Calculated properties

| Formula | Functional | Remark | Computed E<sub>g</sub>(slab) [eV] |
|---|---|---|---|
| amorphous SiO<sub>2</sub>/largely crystalline HfO<sub>2</sub> with an oxide layer whose cations are 75% Ta and 25% Ga | r²SCAN with HSE06's opening | a learned potential made the glass | 4.807 |
| amorphous SiO<sub>2</sub>/largely crystalline HfO<sub>2</sub> with an oxide layer whose cations are 50% Ga and 50% Sn | r²SCAN with HSE06's opening | a learned potential made the glass | 3.916 |
| amorphous SiO<sub>2</sub>/largely crystalline HfO<sub>2</sub> with an oxide layer whose cations are 75% Ho and 25% Ti | r²SCAN with HSE06's opening | a learned potential made the glass; 4f levels left out | 4.509 |
| amorphous SiO2/largely crystalline HfO2 with an oxide layer of 50% Sn and 50% Te | r²SCAN with HSE06's opening | a learned potential made the glass | 3.861 |
| amorphous SiO<sub>2</sub>/largely crystalline HfO<sub>2</sub> with an oxide layer whose cations are 50% Dy and 50% P | r²SCAN with HSE06's opening | a learned potential made the glass; 4f levels left out | 4.919 |
| amorphous-SiO<sub>2</sub>/mostly crystalline HfO<sub>2</sub> interface with an oxide layer of Dy and In in a 50:50 ratio at a dose of 3.6×10¹⁴ cations per cm² | r²SCAN with HSE06's opening | a learned potential made the glass; this method failed its lab check; 4f levels left out | 4.604 |
| amorphous SiO<sub>2</sub>/largely crystalline HfO<sub>2</sub> with an oxide layer whose cations are 75% Al and 25% Nb | r²SCAN with HSE06's opening | a learned potential made the glass | 4.423 |
| amorphous SiO<sub>2</sub>/largely crystalline HfO<sub>2</sub> with an oxide layer whose cations are 50% Ac and 50% P | r²SCAN with HSE06's opening | a learned potential made the glass | 4.750 |
| amorphous SiO<sub>2</sub>/largely crystalline HfO<sub>2</sub> with an oxide layer whose cations are 75% Zr and 25% Lu | r²SCAN with HSE06's opening | a learned potential made the glass | 5.040 |
| amorphous-SiO<sub>2</sub>/mostly crystalline HfO<sub>2</sub> interface with an oxide layer of Ce and Cs in a 50:50 ratio at a dose of 3.6×10¹⁴ cations per cm² | r²SCAN with HSE06's opening | a learned potential made the glass; this method failed its lab check | 2.945 |
| amorphous SiO2/largely crystalline HfO2 with an oxide layer of 75% Mo and 25% Ba | r²SCAN with HSE06's opening | a learned potential made the glass | 3.169 |
| amorphous SiO2/largely crystalline HfO2 with an oxide layer of 75% Pb and 25% Cs | r²SCAN with HSE06's opening | a learned potential made the glass | 3.871 |
| amorphous SiO<sub>2</sub>/largely crystalline HfO<sub>2</sub> with an oxide layer whose cations are 75% Sn and 25% Sr | r²SCAN with HSE06's opening | a learned potential made the glass | 3.731 |
| amorphous SiO<sub>2</sub>/largely crystalline HfO<sub>2</sub> with an oxide layer whose cations are 50% Mo and 50% P | r²SCAN with HSE06's opening | a learned potential made the glass | 3.094 |
| amorphous SiO<sub>2</sub>/largely crystalline HfO<sub>2</sub> with an oxide layer whose cations are 50% Ba and 50% Ta | r²SCAN with HSE06's opening | a learned potential made the glass | 4.705 |
| amorphous SiO<sub>2</sub>/largely crystalline HfO<sub>2</sub> with an oxide layer whose cations are 50% Nb and 50% Zr | r²SCAN with HSE06's opening | a learned potential made the glass | 4.399 |
| amorphous SiO<sub>2</sub>/largely crystalline HfO<sub>2</sub> with an oxide layer whose cations are 50% Bi and 50% Ge | r²SCAN with HSE06's opening | a learned potential made the glass | 4.420 |
| YbO_x-layered amorphous SiO<sub>2</sub>/largely crystalline HfO<sub>2</sub> stack | r²SCAN with HSE06's opening | a learned potential made the glass; 4f levels left out | 4.905 |
| amorphous SiO<sub>2</sub>/largely crystalline HfO<sub>2</sub> with an oxide layer whose cations are 50% Ra and 50% Yb | r²SCAN with HSE06's opening | a learned potential made the glass; 4f levels left out | 4.819 |
| amorphous SiO2/largely crystalline HfO2 with an oxide layer of Eu, at 3.6×10¹⁴ cations/cm² | r²SCAN with HSE06's opening | a learned potential made the glass; this method failed its lab check; 4f levels left out | 5.070 |
| amorphous SiO<sub>2</sub>/largely crystalline HfO<sub>2</sub> with an oxide layer whose cations are 75% Ge and 25% Pr | r²SCAN with HSE06's opening | a learned potential made the glass; 4f levels left out | 4.865 |
| amorphous SiO<sub>2</sub>/largely crystalline HfO<sub>2</sub> with an oxide layer whose cations are 75% Yb and 25% Ta | r²SCAN with HSE06's opening | a learned potential made the glass; 4f levels left out | 4.856 |
| amorphous SiO<sub>2</sub>/largely crystalline HfO<sub>2</sub> with an oxide layer whose cations are 50% In and 50% Sc | r²SCAN with HSE06's opening | a learned potential made the glass | 4.362 |
| amorphous SiO<sub>2</sub>/largely crystalline HfO<sub>2</sub> with an oxide layer whose cations are 75% Ca and 25% In | r²SCAN with HSE06's opening | a learned potential made the glass | 4.506 |